First-principles data

Calculations on Ca(OH)2 (P-3m1) with PBE0 yield a highest Γ-point phonon frequency including LO-TO splitting of 3883 1/cm.
With r2SCAN+D3, we obtain for praseodymium aluminate (PrAlO₃) (R3̄c) a formation energy from the elements of -3.61 eV per atom.